When WMo2O6 (I4/m, #87) is calculated with r2SCAN+U, the magnetic moment is 0.0 μB per atom.
When K3Na2In4I9 (I4/mmm, #139) is calculated with r2SCAN+rVV10, the magnetic moment is 0.0 μB per atom.
We ran MS2 on Ir5Si3 (Pbam, #55) and found that its magnetic moment is 0.0 μB per atom.
We ran DFT-r2SCAN on Na2Nb3O6 (P63/mcm, #193) and found that its magnetic moment is 0.0 μB per atom.
We ran r2SCANh on Mg12W11SeO48 (C2, #5) and found that its magnetic moment is 0.0 μB per atom.
We ran DFT-HSE06 on Ga2O3 (Cmc21, #36) and found that its magnetic moment is 0.0 μB per atom.
When Y3O3ClF2 (P-3m1, #164) is calculated with r2SCAN+rVV10, the magnetic moment is 0.0 μB per atom.
We ran DFT-r2SCAN on Mn2AlO6 (Cmmm, #65) and found that its magnetic moment is 0.2 μB per atom.
When Y5Pd14 (C2/m, #12) is calculated with DFT-r2SCAN, the magnetic moment is 0.0 μB per atom.
We ran DFT-PBEsol on YPtPb (F-43m) and found that its magnetic moment is 0.0 μB per atom.
When ilmenite KSbO3 is calculated with rev-vdW-DF2, the magnetic moment is 0.0 μB per atom.
When HfV3OF17 (Pc) is calculated with r2SCAN+U+rVV10, the magnetic moment is 0.0 μB per atom.